Computed values

formula	space group	system	functional	remark	result
Li2ZnGeS4	Pc	holes	r²SCAN + SOC	-	peak τ-scaled power factor σS²/τ at 300 K 10 ×10¹⁰ W/(m K² s); peak τ-scaled power factor σS²/τ at 600 K 22 ×10¹⁰ W/(m K² s); peak τ-scaled power factor σS²/τ at 900 K 27 ×10¹⁰ W/(m K² s)
orthorhombic CaRh2O4	#62	electrons as charge carriers	r²SCAN + SOC	The undoped crystal's own electrons and holes change the coefficient by 10 μV/K or more up to 10¹⁸ per cm³ at 900 K, and the second set's often at heavier doping and lower temperature too. Those values hang on the gap, and on giving electrons and holes the same relaxation time. r2SCAN usually makes a gap too narrow. HSE06 gives these bands a gap of 2.76 eV	maximum PF/τ at 300 K with a Seebeck coefficient of at least 100 μV/K in magnitude 4.6 ×10¹⁰ W/(m K² s)
monoclinic LiOH·H2O	#12	electrons as charge carriers	r²SCAN + SOC	-	peak τ-scaled power factor σS²/τ at 300 K 3.1 ×10¹⁰ W/(m K² s); peak τ-scaled power factor σS²/τ at 600 K 8.7 ×10¹⁰ W/(m K² s); peak τ-scaled power factor σS²/τ at 900 K 16 ×10¹⁰ W/(m K² s)
rhombohedral YSc(BO3)2	#148	holes	HSE06 + SOC	-	peak τ-scaled power factor σS²/τ at 300 K 25 ×10¹⁰ W/(m K² s); peak τ-scaled power factor σS²/τ at 600 K 40 ×10¹⁰ W/(m K² s); peak τ-scaled power factor σS²/τ at 900 K 44 ×10¹⁰ W/(m K² s)
Ti3Sn2O10	Cmm2	electrons	HSE06 + SOC	-	peak τ-scaled power factor σS²/τ at 300 K 4.4 ×10¹⁰ W/(m K² s); peak τ-scaled power factor σS²/τ at 600 K 10 ×10¹⁰ W/(m K² s); peak τ-scaled power factor σS²/τ at 900 K 18 ×10¹⁰ W/(m K² s)
Na2OsO4	P-62m	electrons	r²SCAN + SOC	The undoped crystal's own electrons and holes change the coefficient by 10 μV/K or more up to 10¹⁸ per cm³ at 300 K, up to 10²⁰ at 600 K and up to 10²¹ at 900 K, and the second set's often at heavier doping and lower temperature too. Those values, of which some even have their sign reversed, hang on the gap, and on giving electrons and holes the same relaxation time. r2SCAN usually makes a gap too narrow. HSE06 gives these bands a gap of 1.79 eV; The electrons are so heavy that they may hop rather than move in bands, which the calculation assumes	peak τ-scaled power factor σS²/τ at 300 K 4.4 ×10¹⁰ W/(m K² s); peak τ-scaled power factor σS²/τ at 600 K 7.5 ×10¹⁰ W/(m K² s); peak τ-scaled power factor σS²/τ at 900 K 3.3 ×10¹⁰ W/(m K² s)
orthorhombic BaY2O4 (barium yttrium oxide)	#62	electrons as charge carriers	HSE06 + SOC	-	peak τ-scaled power factor σS²/τ at 300 K 4.0 ×10¹⁰ W/(m K² s); peak τ-scaled power factor σS²/τ at 600 K 11 ×10¹⁰ W/(m K² s); peak τ-scaled power factor σS²/τ at 900 K 20 ×10¹⁰ W/(m K² s)
tetragonal AgTaF6 (silver hexafluorotantalate)	#132	electrons as charge carriers	r²SCAN + SOC	The electrons are so heavy that they may hop rather than move in bands, which the calculation assumes	peak τ-scaled power factor σS²/τ at 300 K 3.5 ×10¹⁰ W/(m K² s); peak τ-scaled power factor σS²/τ at 600 K 4.2 ×10¹⁰ W/(m K² s); peak τ-scaled power factor σS²/τ at 900 K 3.5 ×10¹⁰ W/(m K² s)
ZnGaSnSb3	Imm2	electrons	r²SCAN + SOC	The undoped crystal's own electrons and holes change the coefficient by 10 μV/K or more up to 10¹⁹ per cm³ at 300 K, up to 10¹⁹ at 600 K and up to 10²⁰ at 900 K, and the second set's often at heavier doping and lower temperature too. Those values hang on the gap, and on giving electrons and holes the same relaxation time. r2SCAN can close a real gap	peak τ-scaled power factor σS²/τ at 300 K 14 ×10¹⁰ W/(m K² s); peak τ-scaled power factor σS²/τ at 600 K 31 ×10¹⁰ W/(m K² s); peak τ-scaled power factor σS²/τ at 900 K 45 ×10¹⁰ W/(m K² s)
tetragonal Ga2TeS4	#87	holes	r²SCAN + SOC	-	maximum PF/τ at 300 K with a Seebeck coefficient of at least 100 μV/K in magnitude 8.1 ×10¹⁰ W/(m K² s)
cubic PtN2 (platinum pernitride)	#205	holes	HSE06 + SOC	-	peak τ-scaled power factor σS²/τ at 300 K 27 ×10¹⁰ W/(m K² s); peak τ-scaled power factor σS²/τ at 600 K 83 ×10¹⁰ W/(m K² s); peak τ-scaled power factor σS²/τ at 900 K 150 ×10¹⁰ W/(m K² s)
hexagonal MoSeS (molybdenum sulfide selenide)	#187	holes	r²SCAN + SOC	The undoped crystal's own electrons and holes change the coefficient by 10 μV/K or more up to 10¹⁸ per cm³ at 600 K and up to 10¹⁹ at 900 K, and the second set's often at heavier doping and lower temperature too. Those values hang on the gap, and on giving electrons and holes the same relaxation time. r2SCAN usually makes a gap too narrow. HSE06 gives these bands a gap of 0.97 eV	peak τ-scaled power factor σS²/τ at 300 K 7.1 ×10¹⁰ W/(m K² s); peak τ-scaled power factor σS²/τ at 600 K 18 ×10¹⁰ W/(m K² s); peak τ-scaled power factor σS²/τ at 900 K 33 ×10¹⁰ W/(m K² s)
orthorhombic BaLaGaO4	#19	holes	r²SCAN + SOC	-	peak τ-scaled power factor σS²/τ at 300 K 11 ×10¹⁰ W/(m K² s); peak τ-scaled power factor σS²/τ at 600 K 17 ×10¹⁰ W/(m K² s); peak τ-scaled power factor σS²/τ at 900 K 19 ×10¹⁰ W/(m K² s)
rhombohedral CaHgO2	#166	electrons as charge carriers	r²SCAN + SOC	-	peak τ-scaled power factor σS²/τ at 300 K 24 ×10¹⁰ W/(m K² s); peak τ-scaled power factor σS²/τ at 600 K 57 ×10¹⁰ W/(m K² s); peak τ-scaled power factor σS²/τ at 900 K 84 ×10¹⁰ W/(m K² s)
shirokshinite (K0.5Na0.5MgSi2O5F)	-	electrons as charge carriers	HSE06 + SOC	-	peak τ-scaled power factor σS²/τ at 300 K 2.9 ×10¹⁰ W/(m K² s); peak τ-scaled power factor σS²/τ at 600 K 8.1 ×10¹⁰ W/(m K² s); peak τ-scaled power factor σS²/τ at 900 K 14 ×10¹⁰ W/(m K² s)
cubic Ba3GeO5	#215	holes	HSE06 + SOC	-	peak τ-scaled power factor σS²/τ at 300 K 66 ×10¹⁰ W/(m K² s); peak τ-scaled power factor σS²/τ at 600 K 110 ×10¹⁰ W/(m K² s); peak τ-scaled power factor σS²/τ at 900 K 120 ×10¹⁰ W/(m K² s)
SrYCuTe2S	Cmcm	holes	HSE06 + SOC	-	peak τ-scaled power factor σS²/τ at 300 K 7.6 ×10¹⁰ W/(m K² s); peak τ-scaled power factor σS²/τ at 600 K 18 ×10¹⁰ W/(m K² s); peak τ-scaled power factor σS²/τ at 900 K 28 ×10¹⁰ W/(m K² s)
beta-GaS	P63/mmc	electrons	r²SCAN + SOC	-	peak τ-scaled power factor σS²/τ at 300 K 28 ×10¹⁰ W/(m K² s); peak τ-scaled power factor σS²/τ at 600 K 55 ×10¹⁰ W/(m K² s); peak τ-scaled power factor σS²/τ at 900 K 81 ×10¹⁰ W/(m K² s)
monoclinic Ba2Sb2O2Se3	#12	holes	r²SCAN + SOC	The undoped crystal's own electrons and holes change the coefficient by 10 μV/K or more up to 10¹⁸ per cm³ at 900 K, and the second set's often at heavier doping and lower temperature too. Those values hang on the gap, and on giving electrons and holes the same relaxation time. r2SCAN usually makes a gap too narrow. HSE06 gives these bands a gap of 1.39 eV	maximum PF/τ at 300 K with a Seebeck coefficient of at least 100 μV/K in magnitude 10 ×10¹⁰ W/(m K² s)
orthorhombic CaB2S4	#66	electrons as charge carriers	r²SCAN + SOC	-	peak τ-scaled power factor σS²/τ at 300 K 3.2 ×10¹⁰ W/(m K² s); peak τ-scaled power factor σS²/τ at 600 K 8.8 ×10¹⁰ W/(m K² s); peak τ-scaled power factor σS²/τ at 900 K 16 ×10¹⁰ W/(m K² s)
tetragonal CuCd2GaSe4	#121	electrons as charge carriers	r²SCAN + SOC	The undoped crystal's own electrons and holes change the coefficient by 10 μV/K or more up to 10¹⁸ per cm³ at 900 K, and the second set's often at heavier doping and lower temperature too. Those values hang on the gap, and on giving electrons and holes the same relaxation time. r2SCAN usually makes a gap too narrow. HSE06 gives these bands a gap of 1.29 eV	peak τ-scaled power factor σS²/τ at 300 K 1.1 ×10¹⁰ W/(m K² s); peak τ-scaled power factor σS²/τ at 600 K 3.0 ×10¹⁰ W/(m K² s); peak τ-scaled power factor σS²/τ at 900 K 5.5 ×10¹⁰ W/(m K² s)
monoclinic Y3BiO3	#12	electrons as charge carriers	r²SCAN + SOC	The undoped crystal's own electrons and holes change the coefficient by 10 μV/K or more up to 10¹⁹ per cm³ at 600 K and up to 10²⁰ at 900 K, and the second set's often at heavier doping and lower temperature too. Those values, of which some even have their sign reversed, hang on the gap, and on giving electrons and holes the same relaxation time. r2SCAN usually makes a gap too narrow. HSE06 gives these bands a gap of 0.70 eV	peak τ-scaled power factor σS²/τ at 300 K 14 ×10¹⁰ W/(m K² s); peak τ-scaled power factor σS²/τ at 600 K 21 ×10¹⁰ W/(m K² s); peak τ-scaled power factor σS²/τ at 900 K 27 ×10¹⁰ W/(m K² s)
rhombohedral ordered GeTe0.5Se0.5	#166	holes	HSE06 + SOC	-	maximum PF/τ at 300 K with a Seebeck coefficient of at least 100 μV/K in magnitude 5.2 ×10¹⁰ W/(m K² s)
orthorhombic PbBrCl (lead bromochloride)	#62	electrons as charge carriers	r²SCAN + SOC	-	peak τ-scaled power factor σS²/τ at 300 K 12 ×10¹⁰ W/(m K² s); peak τ-scaled power factor σS²/τ at 600 K 25 ×10¹⁰ W/(m K² s); peak τ-scaled power factor σS²/τ at 900 K 34 ×10¹⁰ W/(m K² s)
monoclinic Sr4Bi2O	#11	electrons as charge carriers	r²SCAN + SOC	The undoped crystal's own electrons and holes change the coefficient by 10 μV/K or more up to 10¹⁸ per cm³ at 600 K and up to 10¹⁹ at 900 K, and the second set's often at heavier doping and lower temperature too. Those values hang on the gap, and on giving electrons and holes the same relaxation time. r2SCAN usually makes a gap too narrow. HSE06 gives these bands a gap of 0.14 eV	maximum PF/τ at 300 K with a Seebeck coefficient of at least 100 μV/K in magnitude 1.0 ×10¹⁰ W/(m K² s); maximum PF/τ at 600 K with a Seebeck coefficient of at least 100 μV/K in magnitude 3.7 ×10¹⁰ W/(m K² s)
CaLa2B10O19	C2	electrons	r²SCAN + SOC	The electrons are so heavy that they may hop rather than move in bands, which the calculation assumes	peak τ-scaled power factor σS²/τ at 300 K 0.25 ×10¹⁰ W/(m K² s); peak τ-scaled power factor σS²/τ at 600 K 0.23 ×10¹⁰ W/(m K² s); peak τ-scaled power factor σS²/τ at 900 K 0.20 ×10¹⁰ W/(m K² s)
monoclinic LiLa2NbO6	#14	electrons as charge carriers	r²SCAN + SOC	-	peak τ-scaled power factor σS²/τ at 300 K 7.7 ×10¹⁰ W/(m K² s); peak τ-scaled power factor σS²/τ at 600 K 15 ×10¹⁰ W/(m K² s); peak τ-scaled power factor σS²/τ at 900 K 17 ×10¹⁰ W/(m K² s)
SrLaMgNbO6	I-4	holes	HSE06 + SOC	-	peak τ-scaled power factor σS²/τ at 300 K 24 ×10¹⁰ W/(m K² s); peak τ-scaled power factor σS²/τ at 600 K 37 ×10¹⁰ W/(m K² s); peak τ-scaled power factor σS²/τ at 900 K 41 ×10¹⁰ W/(m K² s)
rhombohedral SiAsSe3	#148	electrons as charge carriers	HSE06 + SOC	-	peak τ-scaled power factor σS²/τ at 300 K 18 ×10¹⁰ W/(m K² s); peak τ-scaled power factor σS²/τ at 600 K 42 ×10¹⁰ W/(m K² s); peak τ-scaled power factor σS²/τ at 900 K 57 ×10¹⁰ W/(m K² s)
K2Zr(BO3)2	R-3m	electrons	r²SCAN + SOC	-	peak τ-scaled power factor σS²/τ at 300 K 4.5 ×10¹⁰ W/(m K² s); peak τ-scaled power factor σS²/τ at 600 K 12 ×10¹⁰ W/(m K² s); peak τ-scaled power factor σS²/τ at 900 K 19 ×10¹⁰ W/(m K² s)
orthorhombic Cu2ZnSiSe2S2	#42	holes	r²SCAN + SOC	-	peak τ-scaled power factor σS²/τ at 300 K 20 ×10¹⁰ W/(m K² s); peak τ-scaled power factor σS²/τ at 600 K 50 ×10¹⁰ W/(m K² s); peak τ-scaled power factor σS²/τ at 900 K 71 ×10¹⁰ W/(m K² s)
chalcopyrite NaPN2	-	electrons as charge carriers	r²SCAN + SOC	-	peak τ-scaled power factor σS²/τ at 300 K 4.2 ×10¹⁰ W/(m K² s); peak τ-scaled power factor σS²/τ at 600 K 11 ×10¹⁰ W/(m K² s); peak τ-scaled power factor σS²/τ at 900 K 22 ×10¹⁰ W/(m K² s)